{"compound": "CSi", "space_group": "P6₃mc", "system": "N_C at the Si-core 90° Shockley partial in the basal plane, 4H polytype, Burgers vector 1/3⟨1-100⟩, line along ⟨11-20⟩, glide plane (0001), core structure: glide set, with the single-period reconstruction, one defect per 12.3 Å of line", "method": "DFT (r2SCAN)", "distance from N to its nearest atom (in the bulk, charge +1) [Å]": 1.91, "Löwdin charge of N (in the bulk, charge +1) [e]": -0.87}
{"compound": "the aqueous cleavage of the Ta-O bond of TaO(OH)2-OTaO(OH)2 (a cluster model of Ta2O5) by HF", "system": "2 further explicit waters, etchant at 1 mol/L, a path on which the metal first binds the new group", "method": "ωB97M-V/C-PCM//B3LYP-D4", "remark": "this method missed its lab check; the vibrations don't confirm a saddle; the metal has fewer neighbors than in many solids, so may react far more easily than its film; the metal may hold too few waters; ωB97M-V's barriers on metals are below measured ones; forms with a further bridge, which can be much lower, were left out", "Gibbs energy barrier at 25 °C (largest rise from the reactants or any minimum reached first) [kJ/mol]": 77.8, "log10 of the Eyring rate per bond in s⁻¹ (25 °C, 1 mol/L of etchant)": -0.8}
{"compound": "gaseous SeHF", "system": "name: fluorohydridoselenium", "method": "binary-encounter-Bethe (BEB) theory on G0W0 levels//ωB97X-D3(BJ)", "remark": "this method missed its lab check", "peak total electron-impact ionization cross section [Å²]": 5.44}
{"compound": "Rh", "space_group": "Fm3̄m", "system": "(111) cleavage through a layer of substitutional Ru on Rh sites, 1 Ru per 4 primitive in-plane unit cells (planar density 4.0 × 10¹⁴ cm⁻²), electrically neutral cell, fracture plane between layers initially 2.19 Å apart", "method": "DFT (r2SCAN)", "remark": "not checked against measurements; may be of another magnetic state; r2SCAN probably overstates the clean faces' magnetism", "change in the rigid work of separation per Ru atom (from the pure crystal's) [eV]": 0.31, "peak traction (in rigid separation) [GPa]": 36.0, "relative change in the peak traction (from the pure crystal's) [%]": 4.3}
{"compound": "vanadium adatom on molybdenum (100)", "method": "DFT-PBEsol", "remark": "the same calculation in r2SCAN+rVV10 missed its lab check on metal adatoms", "adsorption energy from the free atom (negative if bound) [eV]": -6.103}
{"compound": "amorphous InGaZnO_x (In/Ga/Zn molar ratio 3/2/1)", "system": "O atom (bonded to 2 In and 2 Ga; 2.51 Å from the defect) at an O vacancy holding one H (charge -1; as H on metal; the missing O was bonded to 2 In and 2 Ga; nearest metals Ga at 1.7 Å, Ga at 1.9 Å, In at 2.9 Å, In at 3.4 Å and In at 3.4 Å)", "method": "DFT (r2SCAN)", "remark": "not checked against measurements; a learned potential made the glass; it may ionize in a larger cell; metals trap two of the electrons, and in HSE06 such forms are almost never as stable as charge +1; includes a lasting rearrangement of the glass; without the cell's charged background, about 0.2 eV higher per unit of positive charge; with the core hole its sign may differ", "initial-state O 1s binding-energy shift (relative to its element's mean in the defect-free film) [eV]": 0.58, "initial-state O 1s binding-energy shift (relative to the same atom without the defect) [eV]": 0.22}
{"compound": "low-density amorphous structure of InGaZnO₄ at 5.24 grams per cubic centimetre", "system": "O atom (bonded to 1 In and 2 Ga; 2.74 Å from the defect) at an O vacancy with one H 2.4 Å away (charge -1; as H on metal; the missing O was bonded to 1 Ga and 2 Zn; the metals nearest to the vacant site are Zn at 1.5 Å, Ga at 1.6 Å, Zn at 1.6 Å, Zn at 3.5 Å and Ga at 3.6 Å)", "method": "DFT (r2SCAN)", "remark": "such values missed their lab check; a learned potential made the glass; metals trap two of the electrons, and in HSE06 such forms are almost never as stable as charge +1", "quadrupole coupling C_Q of ¹⁷O [MHz]": 5.65, "field-gradient asymmetry η": 0.73}
{"compound": "chlorine transfer from adsorbed SiCl₃N(CH₃)₂ to the Si-terminated HfSi(210) surface (b < c < a setting) to form adsorbed SiCl₂N(CH₃)₂", "method": "r2SCAN+rVV10//rev-vdW-DF2", "remark": "not checked against measurements", "reaction energy (each species adsorbed separately) [eV]": -1.88}